Calculated properties

| Compound | Symmetry | Case | Theory | Result |
|---|---|---|---|---|
| TiVCo2As2 | P-4m2 | - | DFT-PBEsol | DOS within ~0.2 eV of EF 0.724 states/eV per atom; near-EF spin polarization 76.87 %; Voigt–Reuss–Hill shear modulus 85.27 GPa; VRH Young's modulus 221.4 GPa; elastic modulus C11 298.9 GPa; elastic modulus C12 119.6 GPa |
| Zr2S | P63/mmc | +1.5% uniaxial strain along [0001] | DFT-HSE06 | DOS within ~0.2 eV of EF 0.340 states/eV per atom; strain energy per atom 3.241 meV per atom; uniaxial stress (tension positive) 3.481 GPa |
| Zn3Ir | I4/mmm | - | WC | DOS within ~0.2 eV of EF 0.319 states/eV per atom; mean Fermi speed 6.587 10⁵ m/s |
| ZrSnS2Te2 | P3m1 | -0.75% uniaxial strain along [11-20] | HSE06+D3(BJ) | DOS within ~0.2 eV of EF 0.099 states/eV per atom; strain energy per atom 0.301 meV per atom; uniaxial stress (tension positive) -0.595 GPa |
| Mg4IrCu | I422 | at 2.5 GPa | HISS | DOS within ~0.2 eV of EF 0.123 states/eV per atom |
| Ti6AlSb2 | P-62m | - | vdW-DF-C09 | DOS within ~0.2 eV of EF 0.484 states/eV per atom |
| MnTiNbAu | P4mm | - | r2SCAN+SOC | DOS within ~0.2 eV of EF 0.697 states/eV per atom; max. atomic spin moment ms 3.578 μ_B; maximum absolute site-resolved orbital moment m_orb 0.020 μ_B |
| B2 RuSi | - | +3.38% shear strain between [110] and [001] | DFT-HSE06 | DOS within ~0.2 eV of EF 0.128 states/eV per atom; strain energy per atom 3.855 meV per atom; shearing stress 3.045 GPa |
| Zr3RhAl3Sn2 | P-62m | - | DFT-PBEsol | DOS within ~0.2 eV of EF 0.858 states/eV per atom |
| ScSb | P63/mmc | - | DFT-PBEsol | DOS within ~0.2 eV of EF 0.124 states/eV per atom |
| LaGeAl3 | I4mm | - | PBEsol+D3(BJ) | DOS within ~0.2 eV of EF 0.349 states/eV per atom |
| ScMnNiPt | F-43m | on the lattice of ScMnRhPt | MS2 | DOS within ~0.2 eV of EF 0.707 states/eV per atom; mean Fermi speed 4.514 10⁵ m/s; near-EF spin polarization -27.05 %; max. atomic spin moment ms 4.071 μ_B |